DFT results

Calculations on the ligand transfer O* + NbF5 → O-NbF4* + F*, which hands F to a top Hf atom (originally bonded to 5 O) on clean surface of amorphous HfO₂ (1.19 nm² cell) with rev-vdW-DF2//r2SCAN+rVV10 (remark: not checked against measurements; a higher saddle may lie on the way; a ligand has nearly transferred in the adsorbed state; one patch of a glass that a learned potential made) yield a reaction barrier with respect to the adsorbed reactant of 0.30 eV. Calculations on the reaction Al(N(CH3)2)(CH3)2* → Al(N(CH3)2)(CH3)* + CH3* on Al-terminated Al3Ta(110) with optB88-vdW//rev-vdW-DF2 (remark: this method puts whole depositions too far uphill) yield a reaction energy at infinite separation of the adsorbed species of 0.15 eV. With optB88-vdW//rev-vdW-DF2, we obtain for Al(CH₃)₃I on Mo(111) (remark: the same calculation in rev-vdW-DF2 missed its lab check) a ΔEf [Al(s), CH₄(g), HI(g), H₂(g) reference] of -1.84 eV. Calculations on the gas-phase dissociative ionization e⁻ + SiMe3F → SiMe2F⁺ + CH3 + 2 e⁻ with B2GP-PLYP-D3(BJ)//ωB97X-D3(BJ) (remark: not checked against measurements) yield an Eth (thermochemical, 0 K) of 10.67 eV. With r2SCAN + Landauer transport, we obtain for the asymmetric 37° grain boundary (-1 -1 2 1)/(-1 1 0 0) in hcp Ru (remark: this method missed its lab check) an AR of 0.859 fΩ m², a mean electron reflection probability for incidence from the (1̄ 1̄ 2 1) grain of 57.9 %, a mean electron reflection probability for incidence from the (1̄ 1 0 0) grain of 54.2 % and a specific Landauer conductance (per unit area) of 0.6527 ×10¹⁵ S/m². Calculations on Ti substituting for Ni at the Σ3 (112)[11̄0] symmetric tilt grain boundary in CsCl-type NiAl (1.24 solute atoms per nm²) with r2SCAN + Landauer transport (remark: this method missed its lab check on pure metals' clean boundaries; may not be converged) yield a RA_doped − RA_clean of 0.343 fΩ m², an AR of 0.634 fΩ m², a mean reflection coefficient for electrons of 39.9 % and a specific Landauer conductance (per unit area) of 0.6292 ×10¹⁵ S/m². Calculations on an yttrium-site vacancy in Al₃Y [P6₃/mmc] with PBEsol + transition-state theory with r2SCAN vibrations (remark: the same calculation in r2SCAN missed its lab check on diffusion in compounds; a lower path may exist; an unusually large prefactor, for which the harmonic approximation is untested) yield a base-10 logarithm of the c-axis defect diffusivity in cm²/s at 300 °C of -28.3. Calculations on the Be–Ru pair (neutral atoms, isolated) (lowest electronic state found, relative to the separate atoms) with scalar-relativistic CCSD(T) (remark: not checked against measurements) yield an E_int at R = 1.5 Å of 0.664 eV, an E_int at R = 1.6 Å of -0.533 eV and an E_int at R = 1.8 Å of -1.548 eV. With r2SCAN + transition-state theory with r2SCAN vibrations, we obtain for the Rh adatom on Al-terminated CsCl-type RhAl(210) (ideal cut, lowest-energy termination) (remark: this method missed its lab check on pure metals' adatoms; uses lower magnetic states in which it wasn't relaxed) a decimal logarithm of the defect diffusivity in cm²/s for surface migration along [001] at 300 °C of -15.7, a log10 surface mass diffusivity δD [cm³/s], stoichiometric crystal, [001] direction, 100 °C of -38.8, a log10 surface mass diffusivity δD [cm³/s], stoichiometric crystal, [001] direction, 300 °C of -28.4 and a log10 surface mass diffusivity δD [cm³/s], stoichiometric crystal, [001] direction, 400 °C of -25.5. Calculations on an O atom (bonded to 1 In and 2 Ga; 3.52 Å from the defect) at an O vacancy holding two H (charge +2; as one H on metal and a hydroxyl; the missing O was bonded to 1 In and 2 Ga; nearest metals Ga at 2.0 Å, In at 2.0 Å, Ga at 2.5 Å, Zn at 3.5 Å and Ga at 3.5 Å) in amorphous In-Ga-Zn-O (In:Ga:Zn = 2:3:1) with LAK on r2SCAN geometries (remark: such values missed their lab check; a learned potential made the glass) yield a NQCC C_Q for ¹⁷O of 3.29 MHz. Calculations on oxygen vacancy with incorporated fluorine near the interface of amorphous SiO₂ on amorphous InGaZnO₄, model 2 (1.3 Å into the amorphous InGaZnO4 from interface 2) with HSE06 (remark: one site in one model; a lower structure may be missing; not checked against measurements) yield a passivation energy with respect to molecular F₂ for EF at midgap of amorphous InGaZnO₄ (exothermic < 0) of -3.10 eV and a DFT reaction energy of HF passivation with 1/2 H₂ by-product, EF at mid-gap in amorphous InGaZnO₄ (negative values exothermic) of -0.19 eV. With LAK on r2SCAN geometries, we obtain for a Ga atom (bonded to 4 O at 1.85 to 1.97 Å) in InGaZnO₄ in a low-density amorphous state at 5.24 g/cm³ (defect-free, quenched sample 1) (remark: such values missed their lab check; a learned potential made the glass) a C_Q(⁷¹Ga) of -22.2 MHz.